DFT results

According to VASP (PBE+U), Ag(100)|MnO|MnO has a work function of 4.07 eV, an ordering energy of -19.5 meV, a film's stress of -7.03 N/m and a work of separation of 0.860 J/m².